crystal  space group  method  E$_{form}$ [eV atom⁻¹]
NiCo$_{6}$Al  No. 123  DFT (LDA)  -0.10